Calculated properties

Compound; System; Theory; Remark; Result
elementary step CH₃CHCHC* + * → CH₃CCHC* + H* on Ni₂Al₃(101̄1) with Al termination; -; harmonic transition-state theory on optB88-vdW//rev-vdW-DF2; the same calculation in rev-vdW-DF2 missed its lab check on barriers; "decadic logarithm of the forward rate coefficient in s⁻¹ at 200 °C 3.6; decadic logarithm of the forward rate coefficient in s⁻¹ at 300 °C 5.2; decadic logarithm of the forward rate coefficient in s⁻¹ at 400 °C 6.3; log10 of the reverse rate coefficient in s⁻¹ per surface site at 300 °C, for unit coverages of the reacting species 3.4"
the reaction CHCCHCHCC* → CCHCHCC* + CH* on Al-terminated D023-ZrAl3(110); -; harmonic transition-state theory on RPBE//rev-vdW-DF2; -; "decadic logarithm of the forward rate coefficient in s⁻¹ at 200 °C 2.2; decadic logarithm of the forward rate coefficient in s⁻¹ at 300 °C 4.2; decadic logarithm of the forward rate coefficient in s⁻¹ at 400 °C 5.6; log10 of the reverse rate coefficient in s⁻¹ per surface site at 300 °C, for unit coverages of the reacting species 4.1"
the reaction Cu(Me-amd)* → Cu* + Me-amd* on Al-terminated θ-CuAl2(001) precovered with 16.4 H per nm²; 1.46 nm² cell, Me-amd: N,N'-dimethylacetamidinate; harmonic transition-state theory on r2SCAN+rVV10//rev-vdW-DF2; "the same calculation in rev-vdW-DF2 missed its lab check on clean surfaces' barriers; the surface itself rearranges; the layer rearranges into a higher form than its reference, and a lower one may exist; an adsorbed state may be short-lived; it may split as it lands; the saddle has no imaginary mode on a rigid slab; the search may have missed a lower arrangement of the layer; may include a further rebuilding of the surface; may be too fast, as any rise to the separated fragments isn't counted"; "decadic logarithm of the forward rate coefficient in s⁻¹ at 200 °C 11.6; decadic logarithm of the forward rate coefficient in s⁻¹ at 300 °C 11.8; decadic logarithm of the forward rate coefficient in s⁻¹ at 400 °C 12.0"
Ru(C₂H₄)F₄* → RuF₄* + C₂H₄* on Al/Ru-terminated RuAl(110); -; harmonic transition-state theory on RPBE//rev-vdW-DF2; only an estimate, as no saddle converged; "decadic logarithm of the forward rate coefficient in s⁻¹ at 200 °C 7.9; decadic logarithm of the forward rate coefficient in s⁻¹ at 300 °C 8.9; decadic logarithm of the forward rate coefficient in s⁻¹ at 400 °C 9.6; log10 of the reverse rate coefficient in s⁻¹ per surface site at 300 °C, for unit coverages of the reacting species 6.3"
Ru(hfac)(ads) + O(ads) → Ru(ads) + CF₃C(O)₂CHC(CF₃)O(ads) on Ru(0001); hfac: hexafluoroacetylacetonate; harmonic transition-state theory on r2SCAN+rVV10//rev-vdW-DF2; "the same calculation in rev-vdW-DF2 missed its lab check on barriers; the saddle is only one stage's, and another may be higher; the barrier may be far too high, as the path may not begin at the reactant's lowest pose; DFT didn't follow the whole path"; "log10 of the forward rate constant in site⁻¹ s⁻¹ at 200 °C and unit coverages -7.5; log10 of the forward rate constant in site⁻¹ s⁻¹ at 300 °C and unit coverages -4.0; log10 of the forward rate constant in site⁻¹ s⁻¹ at 400 °C and unit coverages -1.5; log10 of the reverse rate coefficient in s⁻¹ per surface site at 300 °C, for unit coverages of the reacting species 7.0"
AlI₃* → AlI₂* + I* on Al/Rh-terminated RhAl(110) with 3.0 preadsorbed CH₂CHCH₂ per nm²; in-plane cell area 1.01 nm²; harmonic transition-state theory on r2SCAN+rVV10//rev-vdW-DF2; "the same calculation in rev-vdW-DF2 missed its lab check on clean surfaces' barriers; no saddle, and the path may rise further; may be too fast, as any rise to the separated fragments isn't counted"; "decadic logarithm of the forward rate coefficient in s⁻¹ at 200 °C 3.2; decadic logarithm of the forward rate coefficient in s⁻¹ at 300 °C 4.8; decadic logarithm of the forward rate coefficient in s⁻¹ at 400 °C 5.9; log10(reaction probability per collision from the gas) at 300 °C, site blocking by the layer ignored 0.0"
reaction Hf(MeCp)2N* → Hf(MeCp)2* + N* on Hf/N-terminated HfN(100); -; harmonic transition-state theory on r2SCAN+rVV10//rev-vdW-DF2; "the same calculation in rev-vdW-DF2 missed its lab check on barriers; an adsorbate's ring lies on the surface, and has nearly left its metal; the barrier may be far too high, as the path may not begin at the reactant's lowest pose"; "decadic logarithm of the forward rate coefficient in s⁻¹ at 200 °C -19.1; decadic logarithm of the forward rate coefficient in s⁻¹ at 300 °C -13.6; decadic logarithm of the forward rate coefficient in s⁻¹ at 400 °C -9.8"
reaction Ni(dmap)2* → Ni(dmap)* + dmap* on Ni/Si-terminated NiSi(111) precovered with 5.2 Cl per nm²; 1.54 nm² cell, dmap: 1-dimethylamino-2-propoxide; harmonic transition-state theory on RPBE//rev-vdW-DF2; "the layer rearranges into a higher form than its reference, and a lower one may exist; the search may have missed a lower arrangement of the layer; a lower path may have been missed; may be too fast, as any rise to the separated fragments isn't counted; the reactant is unbound in this method, so this means little"; "decadic logarithm of the forward rate coefficient in s⁻¹ at 200 °C 13.0; decadic logarithm of the forward rate coefficient in s⁻¹ at 300 °C 13.1; decadic logarithm of the forward rate coefficient in s⁻¹ at 400 °C 13.1"